{"compound": "Al8Mo3", "space_group": "C2/m", "system": "Al on Mo's site, the 4i Mo site, cell with β = 101°", "method": "RPBE + dilute-defect thermodynamics", "remark": "not checked against measurements", "E_f,eff (low T, stoichiometric composition) [eV]": 1.72}
{"compound": "bare (0001) face of ruthenium", "system": "full inhibitor layer of 3-hexyne (bound by hexyne → C6H9* + ½ H2), 1.57 nm² slab cell, inhibitor loading 3.2 molecules/nm²", "method": "RPBE//r2SCAN+rVV10", "remark": "r2SCAN+rVV10 missed its lab check on layers' densities and losses", "mean ΔEr per molecule [eV]": -0.51, "reaction energy for re-adsorption of the most weakly bound molecule [eV]": 1.30}
{"compound": "H/Si(100)-(2×1) at one H per dimer atom", "system": "reaction RuCpEt(CO)2 → Ru(C5H5)(CO)2* + Et* (opening one of the surface's Si-Si bonds; RuCpEt(CO)2 = dicarbonyl(cyclopentadienyl)(ethyl)ruthenium), 1.18 nm² periodic slab, gas held at 10 Pa", "method": "transition-state theory on r2SCAN+rVV10", "remark": "this method missed its lab check on sticking probabilities; with estimated vibrations", "log10 of the pre-exponential factor for the reaction from the adsorbed state in s⁻¹ at 250 °C": 13.3, "log10 of the rate constant from the adsorbed state in s⁻¹ at 250 °C": -7.5}
{"compound": "gas-phase dissociative ionization e⁻ + BH(OMe) → BH + OCH3⁺ (rearranged) + 2 e⁻", "method": "B2GP-PLYP-D3(BJ)//ωB97X-D3(BJ)", "remark": "not checked against measurements", "0 K thermochemical threshold energy [eV]": 12.38}